Simulation summary

crystal; space group; case; theory; computed band gap [eV]
Ta₄FeP; P4/mcc, no. 124; +2.4% biaxial strain in the (001) plane, other dimensions held; PBEsol+DMFT; 0.00
Ta₇Ag₆; R-3m, no. 166; -; v2-sregTM; 0.00
CdFeIr₂; Fm-3m, no. 225; -; PBEsol+DMFT; 0.00
Ag4Mg5Al; P4/mmm; -; HSE06 hybrid DFT; 0.00
Nb₂Co₂GaSb; I-42d, no. 122; -; DFT (PBEsol); 0.74
LaRuPbSi; P2₁/m, no. 11; +1% uniaxial strain along [010]; HSE06 hybrid DFT; 0.00
MgCd3SSe3; P3m1; -; WC; 0.93
CoAg4Cu3; P3m1; -; mTASK; 0.00